{"compound": "ordered AsTeI₀.₅Br₀.₅", "space_group": "P3m1", "method": "r2SCAN+rVV10", "static dielectric constant ε_0": 44.9}
{"compound": "BiGaO₄", "space_group": "Cmmm", "method": "DFT-r2SCAN", "enthalpy of formation [eV/atom]": -1.35}
{"compound": "Al₂TeS₄", "space_group": "C2/m", "method": "r2SCAN+rVV10", "remark": "without LO-TO splitting", "highest phonon wavenumber at q = 0 (without LO–TO splitting) [1/cm]": 542}
{"compound": "Zn5SeS4", "space_group": "Imm2", "method": "DFT-HSE06", "theoretical bandgap [eV]": 2.89}
{"compound": "CsZnGaS₃", "space_group": "Amm2", "method": "DFT-r2SCAN", "enthalpy of formation [eV/atom]": -1.13}
{"compound": "CaY2Se4", "space_group": "I-42d", "method": "r2SCAN+rVV10", "net magnetization [μ_B/atom]": 0.00}
{"compound": "HgNbS₂", "space_group": "P6̄m2", "method": "r2SCAN+rVV10", "smallest eigenvalue of the plasma frequency tensor [eV]": 2.28, "planar-surface α_s [%]": 59, "Q_LSP (−ε′/ε″) at 633 nm": 0.00, "optical reflectance for 633 nm light [%]": 26, "luminous transmittance in daylight (10 nm film) [%]": 58, "difference in %R between polarizations (λ = 633 nm) [points]": 5}
{"compound": "Y₃Cu₄Ge₄", "space_group": "Immm", "system": "wavelength: 300, thickness: 10", "method": "DFT-PBEsol", "smallest eigenvalue of the plasma frequency tensor [eV]": 2.50, "optical reflectance for 300 nm light [%]": 48, "Q_LSP (−ε′/ε″) at 300 nm": 0.14, "L* colour parameter": 74, "a* (CIE 1976 L*a*b*)": 0.00, "b* component in CIE L*a*b* color space": -3}